{"formula": "CsGaP2", "sg": "P21/c", "xc": "AMSET without the carriers' screening of phonons (r²SCAN's bands fitted to HSE06's, with spin-orbit coupling)", "share of polar phonons in the pure crystal's scattering of holes at 900 K [%]": 84, "ratio of the best axis's peak power factor with holes at 900 K by AMSET to the worst axis's at that doping": 26.8, "peak power factor with holes at 900 K by AMSET along the best axis [μW/(cm K²)]": 14.9, "conductivity with 10¹⁹ holes per cm³ at 900 K by AMSET [S/cm]": 2, "mobility with 10¹⁹ holes per cm³ at 900 K by AMSET [cm²/(V s)]": 1}
{"formula": "FeN (iron mononitride)", "sg": "P63mc", "xc": "HSE", "theoretical band gap [eV]": 2.13}
{"formula": "HgIn2S2", "sg": "P-3m1", "xc": "HSE", "net magnetic moment [μB per atom]": 0.00}
{"formula": "Ti3NbO7N", "sg": "Cm", "case": "gap: HSE06, wavelength: 248, period: 100, width: 30, height: 150", "xc": "r²SCAN with the gap of HSE06, with independent particles", "film's refractive index n at 248 nm": 3.00, "film's extinction coefficient k at 248 nm": 1.41}
{"formula": "CdZnTeSe", "sg": "R3m", "xc": "MPB, on r²SCAN with the gap of HSE06", "shortest wavelength at which a waveguide's dispersion is anomalous [nm]": 930}
{"formula": "ZnAl2TiN4", "sg": "Pmn21", "xc": "HISS", "theoretical band gap by HISS [eV]": 5.12, "theoretical excess of the least direct gap over the band gap by HISS [eV]": 0.35}
{"formula": "Sc2HfC2O", "sg": "P-3m1", "xc": "r²SCAN", "density [g/cm³]": 7.03, "energy above competing phases [meV/atom]": 20, "cohesive energy [eV/atom]": 7.20, "states at Fermi level [per eV per atom]": 0.10}
{"formula": "Al4As2S3", "sg": "P1", "xc": "r²SCAN+rVV10", "bulk modulus [GPa]": 49}